Task: estimate the PBEsol on HSE06 geometries result for an Ag atom occupying an Al lattice site in wurtzite AlN (P6_3mc) (charge 0, spin 1, about C1 symmetry, nucleus: Al with 4 N at 1.88 to 1.90 Å, 4.59 Å from the atom with the most spin) (remark: the isotropic part lacks core polarization).
Answer: isotropic ²⁷Al hyperfine coupling a -5.36 MHz and axial ²⁷Al hyperfine coupling b (A∥ = a + 2b) 0.41 MHz

Task: estimate the DD-PBE0 on HSE06 geometries result for Cl on O's site next to Mg on Al's site in alpha-Al2O3 (R-3c) (charge +1, spin 1/2, about C1 symmetry, nucleus: Al with 6 O at 1.82 to 2.03 Å, 1.86 Å from the atom with the most spin) (remark: this charge is never the stable one; the isotropic part lacks core polarization).
Answer: isotropic ²⁷Al hyperfine coupling a -29.2 MHz and axial ²⁷Al hyperfine coupling b (A∥ = a + 2b) 1.05 MHz

Task: estimate the DD-PBE0 on HSE06 geometries result for the Al-H pair (Al_{Y}–H_{i}) in cubic Y2O3 (Ia-3) (charge +2, spin 1/2, on the Y site with 6 O at a mean 2.28 Å, about C1 symmetry, nucleus: Al with 4 O at 1.80 to 1.82 Å, part of the defect, 3.09 Å from the atom with the most spin) (remark: the isotropic part lacks core polarization).
Answer: isotropic ²⁷Al hyperfine coupling a -3.98 MHz and axial ²⁷Al hyperfine coupling b (A∥ = a + 2b) 0.41 MHz

Q: What does DD-PBE0 on HSE06 geometries give for the Al-N pair (Al_{C}–N_{C}) in diamond (C) (charge +1, spin 1/2, about Cs symmetry, nucleus: Al with 1 N at 1.76 Å and 3 C at 1.76 to 1.80 Å, part of the defect, 1.79 Å from the atom with the most spin) (remark: probably depends on the cell's size; the isotropic part lacks core polarization)?
A: The isotropic ²⁷Al hyperfine coupling a is -34.0 MHz and the axial ²⁷Al hyperfine coupling b (A∥ = a + 2b) is 20.1 MHz.

Q: What does PBEsol on HSE06 geometries give for the Al-Y pair (Al_{Zr}–Y_{Zr}) in ZrHfO4 (Pc) (polar orthorhombic phase, Hf and Zr in alternate (001) planes, charge -1, spin 1/2, about C1 symmetry, nucleus: Al with 6 O at 1.91 to 2.01 Å, part of the defect, 1.91 Å from the atom with the most spin) (remark: this charge is never the stable one; the isotropic part lacks core polarization)?
A: The isotropic ²⁷Al hyperfine coupling a is -24.1 MHz and the axial ²⁷Al hyperfine coupling b (A∥ = a + 2b) is 0.81 MHz.

Q: What does PBEsol on HSE06 geometries give for the Al-H pair (Al_{Si}–H_{i}) in hafnon (HfSiO4) (charge +1, spin 1/2, about C1 symmetry, nucleus: Al with 4 O at 1.68 to 1.81 Å, part of the defect, 1.81 Å from the atom with the most spin) (remark: the isotropic part lacks core polarization)?
A: The isotropic ²⁷Al hyperfine coupling a is -15.1 MHz and the axial ²⁷Al hyperfine coupling b (A∥ = a + 2b) is 0.85 MHz.

Q: What does r2SCAN on HSE06 geometries give for the Al-Cd pair (Al_{Ga}–Cd_{Ga}) in wurtzite GaN (charge 0, spin 1/2, about Cs symmetry, nucleus: Al with 4 N at 1.85 to 1.91 Å, part of the defect, 3.38 Å from the atom with the most spin) (remark: the isotropic part lacks core polarization)?
A: The isotropic ²⁷Al hyperfine coupling a is -2.36 MHz and the axial ²⁷Al hyperfine coupling b (A∥ = a + 2b) is -0.28 MHz.